When Co at the Σ11 (113)[1-10] symmetric tilt grain boundary of fcc Cu (area per solute atom of 0.85 nm²) is calculated with r2SCAN meta-GGA (remark: this method missed its lab check), the segregation energy from a substitutional site in bulk Cu (negative if bound) (most stable site) is 0.00 eV.
When Si segregant at the coincidence interface between Cu(111) and β-Si3N4(0001) (A = 0.50 nm² per solute, coincidence lattice of 9:1 surface meshes, azimuthal rotation 0°, Si3N4 strained by -0.3% and -0.3%) is calculated with r2SCAN meta-GGA (remark: not checked against measurements; an idealized interface, with no sites tried inside the Si3N4), the segregation energy from a substitutional site in bulk Cu (negative if bound) (most stable site) is -0.28 eV.
When Cl segregated to the coincidence interface between Cu(111) and Ru(0001) (substituting on the most compressed Cu site, one solute atom per 0.72 nm², matched at 13:12 surface cells, rotated by 16.1°, Ru strained by -2.7% and -2.7%) is calculated with r2SCAN meta-GGA (remark: not checked against measurements; an idealized interface, with no sites tried inside the Ru), the segregation energy from a substitutional site in bulk Cu (negative if bound) is 0.07 eV.
When S segregant at the N-terminated Cu(111)/TiN(111) coincidence interface (A = 0.66 nm² per solute, coincidence lattice of 4:3 surface meshes, azimuthal rotation 30°, TiN strained by -2.4% and -2.4%) is calculated with DFT (PBEsol) (remark: not checked against measurements; an idealized interface, with no sites tried inside the TiN), the segregation energy from a substitutional site in bulk Cu (negative if bound) (most stable site) is -0.02 eV.
We ran r2SCAN meta-GGA on interfacial Co in the Cu(111)/Ta-TaN(0001) coincidence interface (Ta-terminated TaN, WC structure type) (solute at an Cu site, 1.1 Å from the interface plane, 0.66 nm² of interface per solute atom, matching 4:3 surface unit cells, rotated 30°, TaN at -0.6% and -0.6% strain) (remark: not checked against measurements; an idealized interface, with no sites tried inside the TaN) and found that its segregation energy from a substitutional site in bulk Cu (negative if bound) is -0.23 eV.
We ran r2SCAN meta-GGA on ruthenium at the coincidence-lattice interface between Cu(111) and the N-terminated (000-1) face of wurtzite-structure AlN (solute at an Cu site, 3.0 Å from the interface plane, 0.72 nm² of interface per solute atom, matching 13:9 surface unit cells, rotated 13.9°, AlN at -2.2% and -2.2% strain) (remark: not checked against measurements; an idealized interface, with no sites tried inside the AlN) and found that its segregation energy from a substitutional site in bulk Cu (negative if bound) is 0.06 eV.